DFT results

rMS-RPBEl run on LaYAl2 in P4/mmm finished: density of electronic states g(E) within roughly 0.2 eV on either side of the Fermi level = 0.400 states/eV per atom
AM05 run on PdV8 in #139 (remark: doubtful: it includes the strain energy of another functional's geometry) finished: enthalpy of formation = -0.1 eV per atom